DFT results

[HSE06 on r²SCAN geometries] InGaZnO4 in a low-density amorphous state at 5.24 g/cm³, Zn atom (neighbours O at 1.94, 1.95, 1.96 and 2.07 Å; nearest metal Ga at 2.63 Å; 4.95 Å from the defect) at an O vacancy holding one H (charge 0; as H on metal; the missing O was bonded to 2 In and 1 Ga; nearest metals Ga at 2.0 Å, In at 2.3 Å, In at 2.9 Å, Ga at 3.0 Å and In at 3.5 Å) (remark: not checked against measurements; a learned potential made the glass; it may ionize in a larger cell; the isotropic part lacks core polarization; this form is never the stable one in HSE06): ⁶⁷Zn isotropic hyperfine parameter A_iso = 27.9 MHz, ⁶⁷Zn hyperfine coupling A_xx (smallest-magnitude principal value) = 24.5 MHz, ⁶⁷Zn hyperfine tensor eigenvalue of second-largest magnitude = 26.7 MHz, largest-magnitude principal component of the zinc-67 hyperfine interaction = 32.4 MHz
[HSE06 on r²SCAN geometries] non-crystalline In–Ga–Zn oxide with [In]:[Ga]:[Zn] = 1:1:2, Zn atom (neighbours O at 1.94, 2.01, 2.04 and 2.07 Å; nearest metal Zn at 2.89 Å; 5.28 Å from the defect) at an O vacancy (charge +1; the missing O was bonded to 2 Ga and 1 Zn; nearest metals Ga at 1.9 Å, Zn at 2.3 Å, Ga at 2.4 Å, Zn at 3.1 Å and Ga at 3.5 Å) (remark: not checked against measurements; a learned potential made the glass; the isotropic part lacks core polarization; this form is never the stable one in HSE06): ⁶⁷Zn isotropic hyperfine parameter A_iso = 23.3 MHz, ⁶⁷Zn hyperfine coupling A_xx (smallest-magnitude principal value) = 22.3 MHz, ⁶⁷Zn hyperfine tensor eigenvalue of second-largest magnitude = 22.7 MHz, largest-magnitude principal component of the zinc-67 hyperfine interaction = 24.9 MHz